First-principles data

crystal & symmetry & case & functional & remark & result \\
\hline
Ba4SiGe3O12 & P1, No. 1 & - & r2SCAN & - & directional harmonic mean hole mass ⟨1/m_h*⟩⁻¹ 4.121 m0; polycrystalline shear modulus in the Voigt-Reuss-Hill approximation 27.36 GPa; Young's modulus (Voigt–Reuss–Hill average) 70.78 GPa; highest Gamma-point phonon wavenumber of the calculated cell 1003 cm⁻¹; E_mix (ref. BaSiO3 and BaGeO3, both P212121) 2.218 meV/atom; ν (Hill average) 0.294 \\
intermetallic Nb2VRh & P4/mmm, No. 123 & under biaxial strain of +3% in the (001) plane & PBEsol & - & electronic density of states near the Fermi level (within about 0.2 eV) 0.928 states/eV per atom; Fermi velocity averaged over the Fermi surface 2.981 10⁵ m/s; total energy per atom referenced to zero strain 26.20 meV/atom; mean in-plane normal stress in the tension-positive convention 8.743 GPa \\
tantalum tungsten nitride TaW2N3 & P4/mmm, No. 123 & - & HSE06 & - & calculated VBM–CBM gap 0.00 eV \\
nickel platinum fluoride NiPtF6 & R-3, No. 148 & - & PBEsol+DMFT & - & calculated VBM–CBM gap 2.82 eV \\
lanthanum ruthenium copper boride LaRuCuB2 & I-4m2, No. 119 & - & HSE12s & without LO-TO splitting & highest-frequency Γ mode without LO–TO splitting 548 cm⁻¹ \\
intermetallic Ta2WAl3 & R-3m, No. 166 & - & rMS-RPBEl & - & volume 16.1 Å^3/atom \\
AlB2N2P & I-4m2, No. 119 & - & PBEsol & - & minimum optical phonon frequency ω_min at the Γ point (imaginary modes negative) 277.3 cm⁻¹ \\
lithium iron fluoride LiFeF6 & P312, No. 149 & - & r²SCAN+SOC & - & total magnetic moment per atom 0.37 μB/atom \\
CuSiSbS & R3m, No. 160 & fixed CuSiAsS cell & mBJ+SOC & - & calculated minimum direct band gap 1.248 eV \\
FrK4Br5 & Immm & - & r2SCAN & doubtful & directional harmonic mean hole mass ⟨1/m_h*⟩⁻¹ 1.050 m0 \\
manganese rhodium boride Mn2RhB2 & Cmmm, No. 65 & - & PET-OMat-S (machine-learned potential) & - & minimum optical phonon frequency ω_min at the Γ point (imaginary modes negative) 156.9 cm⁻¹ \\
Cu2HgGeS2Te2 & C2, No. 5 & - & HSE06 & - & calculated minimum direct band gap 0.752 eV; directional harmonic mean hole mass ⟨1/m_h*⟩⁻¹ 0.213 m0 \\
Na3InI2Cl4 & P-1, No. 2 & - & PBEsol & - & calculated minimum direct band gap 2.067 eV \\
Ga2Al2PAs3 & Fmm2 & - & r²SCAN+D4 & - & minimum optical phonon frequency ω_min at the Γ point (imaginary modes negative) 96.52 cm⁻¹; average high-frequency dielectric constant 9.281; zero-frequency electronic refractive index (directional average) 3.046 \\
KAgF2 & P63/mmc & -3% biaxial strain in the (11-20) plane & PBEsol & without LO-TO splitting & highest-frequency Γ mode without LO–TO splitting 349 cm⁻¹ \\
intermetallic Nb3Rh & P4/mmm, No. 123 & - & LDA & - & electronic density of states near the Fermi level (within about 0.2 eV) 0.870 states/eV per atom; Fermi velocity averaged over the Fermi surface 3.911 10⁵ m/s; relative energy vs. the Pm-3n polymorph 44.62 meV/atom \\